Calculated properties

In2TeS4 (I4/m), (101) face, terminated by S over In, S and Te
functional: r²SCAN+rVV10
surface energy γ: 0.5 J/m²

La2MnIr3 (R-3m), (10-11) face, terminated by half a plane of Ir over La
functional: DFT (r2SCAN)
surface energy γ: 1.4 J/m²

MgNbRu2 (P4/mmm), (100) face, terminated by half a plane of Ru over MgNb
functional: DFT (r2SCAN)
surface energy γ: 2.5 J/m²

YbPdIn2 (Cmcm), (100) face, terminated by YbPdIn2 over YbPdIn2
functional: DFT (r2SCAN)
surface energy γ: 1.1 J/m²

CoPd2Te2 (Ibam), (010) face, terminated by Te over Pd
functional: DFT (r2SCAN)
surface energy γ: 0.3 J/m²

BaCaSi (Pnma), (101) surface, ending in Ba over Si, Ba and Ca
functional: DFT (r2SCAN)
surface energy γ: 0.6 J/m²

Pt2AuAl (P4/mmm), (101) face, terminated by half a plane of Au over Pt
functional: DFT (r2SCAN)
surface energy γ: 1.6 J/m²

KCaBr3 (Pnma), (100) face, terminated by 2 Br over K
functional: r²SCAN+rVV10
surface energy γ: 0.4 J/m²

SrLaZn10 (Pmmm), (001) face, terminated by half a plane of SrZn over Zn
functional: DFT (r2SCAN)
surface energy γ: 1.0 J/m²

FeCuSb (P4/nmm), (001) face, terminated by Sb over Cu
functional: DFT (r2SCAN)
surface energy γ: 0.5 J/m²

Mg8Pd2Zn (C2/m), (100) face, terminated by half a plane of Zn over Mg
functional: DFT (r2SCAN)
surface energy γ: 1.0 J/m²

EuSi2 (I41/amd), (112) surface, ending in Si over Eu
functional: DFT (r2SCAN)
surface energy γ: 0.8 J/m²

LaZrNi2Ge2 (P-3m1), (10-10) face, terminated by NiGe over LaZr
functional: DFT (r2SCAN)
surface energy γ: 1.9 J/m²

TiCuSi (Pnma), (100) face, terminated by Ti over Cu
functional: DFT (r2SCAN)
surface energy γ: 2.4 J/m²

TaNiB2 (Pnma), (001) surface, ending in B over Ta
functional: DFT (r2SCAN)
surface energy γ: 3.0 J/m²

MnAlF5 (Cmcm), (110) surface, ending in 2 F over Al
functional: r²SCAN+U
surface energy γ: 0.6 J/m²